First-principles data

With PET-OMAD-S (machine-learned potential), we obtain for Nb₃Si₅C₈ [P3m1, #156] a shear modulus (VRH average) of 75.06 GPa, an E_VRH of 199.9 GPa, an elastic constant C11 of 342.3 GPa, an elastic constant C12 of 89.79 GPa, an elastic constant C13 of 142.8 GPa and an elastic constant C33 of 353.8 GPa.
Calculations on ordered BaPdSe₀.₅S₁.₅ [Pm, #6] with PET-OMat-S+D3(BJ) (machine-learned potential) yield a shear modulus (VRH average) of 20.43 GPa, an E_VRH of 53.15 GPa, a frequency of the highest optical mode at Γ in the computed cell of 320.7 cm^-1, a ΔE_mix vs. Cmcm BaPdS₂ and Cmcm BaPdSe₂ of 5.725 meV atom⁻¹, a νH of 0.301 and a speed of sound (longitudinal, polycrystalline) of 3.669 km s⁻¹.